Simulation summary

crystal & space group & system & functional & remark & result \\
\hline
Mo4ReS9Te & Cm, #8 & - & HSE03 & - & calculated band gap 0.0 eV \\
Fe2Co9Cu & P4/mmm & - & PBEsol & - & calculated band gap 0.0 eV \\
Pb2GeI6 & R-3m, #166 & - & DD-RSH-CAM & - & calculated band gap 2.7 eV \\
Au5Zn4Al & P4/mmm & - & PET-OMAD-S (machine-learned potential) & - & volume 15 Å³ per atom \\
LuVNO & P4/mmm, #123 & - & mTASK & - & largest spin moment on one atom 2.653 μB \\
Mn2CoPb & F-43m, #216 & fixed Mn2CoGe cell & r2SCAN & - & density of states within about 0.2 eV of the Fermi level 0.844 states/eV per atom; mean Fermi velocity 2.869 10⁵ m/s; spin polarisation near the Fermi level -56.85 %; elastic constant C11 173.0 GPa; elastic constant C12 199.8 GPa; elastic constant C44 99.50 GPa \\
Zn2HgSe2Te & Cm & - & Stillinger-Weber (force field) & - & volume 26 Å³ per atom \\
VMo2C2 & R-3m, #166 & - & PBEsol & without LO-TO splitting & highest zone-center phonon 707 cm⁻¹ \\
Li2CuSbS4 & Pc, #7 & under biaxial strain of +2% in the (001) plane & HSE06 & - & calculated smallest direct gap 2.040 eV; median energy of the optical transitions 6.557 eV \\
ordered CdMnSe0.5Te1.5 & P3m1, #156 & - & HSE06 & - & calculated band gap 1.5 eV \\
ordered Ga0.5Al0.5Te0.375Se0.125S0.5 & P3m1, #156 & under uniaxial strain of -3% in the [11-20] direction & HSE06+D3 & - & calculated smallest direct gap 1.341 eV; energy relative to the unstrained cell 7.132 meV/atom; uniaxial stress, positive in tension -2.836 GPa \\
Rh2Pt5 & C2/m & +2% uniaxial strain along [100], other dimensions held & r2SCAN & - & mean distance to the nearest neighbour 2.742 Å; shortest distance from Pt to its first shell of neighbours 2.732 Å; longest distance from Pt to its first shell of neighbours 2.843 Å \\
Pb3Si6C & Imm2, #44 & - & r2SCAN & - & density of states within about 0.2 eV of the Fermi level 0.163 states/eV per atom \\
K2NaTa3O9 & P-3m1 & -1.6% biaxial strain in the (0001) plane & HSE06 & - & calculated smallest direct gap 3.840 eV; energy relative to the unstrained cell 7.889 meV/atom; mean in-plane stress, positive in tension -6.195 GPa \\
ordered AlP0.5As0.5 & P4/mmm, #123 & - & HSE06 & doubtful: it includes the strain energy of another functional's geometry & formation energy -0.3 eV per atom \\
TaNbGe & P-62m, #189 & - & PBEsol & - & volume 17 Å³ per atom \\
C2CdN2Se2 & P21/c & - & LDA & - & calculated band gap 2.5 eV \\
Si4AsN3O2 & P1 & P1 order with 46% unlike pairs & AFQMC & - & cohesive energy 5.583 eV/atom \\
ordered Hf0.5Zr1.5SnAs & P3m1, #156 & - & PBEsol & - & density of states within about 0.2 eV of the Fermi level 0.653 states/eV per atom \\
BaPb3S4 & P4/mmm, #123 & - & HSE06 & - & calculated band gap 1.3 eV \\
Cu2HgGa2S5 & Cm & - & MACE-MPA-0 (machine-learned potential) & - & volume 21 Å³ per atom \\
La3Rh2ZnGa2 & Imm2, #44 & - & optB88-vdW & doubtful: it includes the strain energy of another functional's geometry & energy relative to the Amm2 order -0.718 meV/atom \\
Sn5C4Si & Cm & - & r2SCAN & - & formation energy 0.7 eV per atom \\
n-butane (C4H10) & - & - & HSE06+D3 & - & calculated smallest direct gap 8.519 eV; hole mass (harmonic mean over directions) 3.348 m_e \\